Simulation summary

Task: estimate the BEEF-vdW result for Ag₂CaGeS₄ (I222).
Answer: calculated Eg (direct) 0.785 eV

Q: What does LDA give for Sn substituting for Be in zinc-blende BeSe (F-43m) (1 in 16)?
A: The calculated max. energy gap near EF is 1.224 eV and the calculated E_LUMO − E_HOMO is 0.824 eV.
When undoped BeSe (F-43m) is measured, the band gap is 4.0 eV.

Q: What does GAM give for Cu₇Si (Fm3̄m)?
A: The electronic DOS in a window of about ±0.4 eV centered on the Fermi energy is 0.251 states/eV per atom.

Task: estimate the HSE06 result for Ca₂MgO₈V₂ (R3̄m).
Answer: strong-absorption onset (α = 10 μm⁻¹) 5.409 eV, reflectivity R(λ = 589 nm) 10.62 %, real part of the complex refractive index at 589 nm 1.967, 589 nm extinction coefficient 0.000, real part of the complex refractive index at 193 nm 2.025 and 193 nm extinction coefficient 0.658

Task: estimate the r2SCAN+SOC result for the (110) surface of Ba2GaSn6 (Fm-3m) (14.4 Å film).
Answer: work function 3.4 eV

Q: What does PET-MAD-S 1.6 (machine-learned potential) give for MoNb₂TaW₂ (C2/m)?
A: The transverse elastic wave velocity in the polycrystal is 2.218 km/s and the Debye temperature (elastic) is 288.7 K.

Task: estimate the HSE06 result for AuIn₃Sr (Fmm2).
Answer: electronic DOS in a window of about ±0.4 eV centered on the Fermi energy 0.349 states/eV per atom

Task: estimate the HSE06+D3 result for an atomically thin sheet of SSb₂Se₂ (R3m) (3 layers) (remark: doubtful).
Answer: ionization energy 6.1 eV

Task: estimate the PBEsol result for the BaSr₂Zn(110) surface (P4/mmm) (11.2 Å film).
Answer: electronic DOS in a window of about ±0.2 eV centered on the Fermi energy 1.235 states/eV per atom

Task: estimate the PBEsol result for a neutral N vacancy (next to 3 Hf and 3 Zr) in Hf6ZrC3N4 (C2/m) (42-atom cell, from the pure elements).
Answer: defect formation enthalpy ΔHf 3.4 eV

Q: What does LDA give for the BaCa₈Sr₄(100) surface (C2/m) (6.3 Å film)?
A: The work function is 1.5 eV.

Task: estimate the EAM (force field) result for Al₄CuNi₇Ti₄ (P4̄3m).
Answer: bulk modulus B0 103 GPa

Q: What does HSE06 give for Fr2NiH3F (Fmm2)?
A: The mass per unit volume is 5.066 g/cm³, the mean nearest-neighbour distance is 2.019 angstrom, the a is 8.366 angstrom, the cell length b is 8.950 angstrom, the c lattice constant is 9.224 angstrom and the average nearest-neighbor distance for hydrogen atoms is 1.523 angstrom.

Q: What does r2SCAN+rVV10 give for CaLa2Ni2 (Cmmm)?
A: The average volume per atom is 26 Å^3/atom.

Q: What does r²SCAN give for GeHgSe (Pmn2₁) (remark: doubtful: it relaxed to a cell whose proportions differ from the given one's by over 8%)?
A: The average volume per atom is 28 Å^3/atom.

Task: estimate the r²SCAN result for the AlNbTiW(110) surface (F4̄3m) (9.0 Å film).
Answer: work function 4.6 eV

Q: What does LDA give for Ir₄SiZn₃ (I4/mmm)?
A: The electronic DOS in a window of about ±0.4 eV centered on the Fermi energy is 0.320 states/eV per atom.

Q: What does AM05 give for Be₂GeIn₄N₈Si (Amm2)?
A: The electron effective mass m* is 0.17 m₀.

Q: What does SevenNet-0 (machine-learned potential) give for the InScSe₂(112̄0) surface (R3̄m) (3.9 Å film)?
A: The surface energy γ is 0.3 J m⁻².

Task: estimate the r2SCAN+rVV10 result for Cu₁₂IrNi (P1̄).
Answer: enthalpy of formation 0.0 eV atom⁻¹

Q: What does r²SCAN give for the (100) surface of YPd5Al2 (I4/mmm) (4.1 Å film)?
A: The calculated energy band gap is 0.0 eV.

Q: What does PBEsol give for the Zn_Ni defect (5-fold site) in Ge₄MnNi₃Sr₂ (C222) (1 in 9) (remark: doubtful: it relaxed to a cell whose proportions differ from the given one's by over 8%)?
A: The electronic DOS in a window of about ±0.4 eV centered on the Fermi energy is 0.598 states/eV per atom, the spin polarization near EF is 0.85 %, the total magnetic moment per cell is 7.036 μ_B and the largest on-site spin moment is 2.789 μ_B.

Q: What does HSE06 give for the K₂NaO₄Sb(100) surface (I4̄) (9.2 Å film)?
A: The electron affinity χ is 2.9 eV.

Task: estimate the r²SCAN result for the (100) surface of BaAuAgGe2 (I-4m2) (4.6 Å film).
Answer: mean nearest-neighbour distance 2.696 angstrom, film thickness measured between the outermost atomic centers 2.840 angstrom and separation of the closest pair of atoms 2.500 angstrom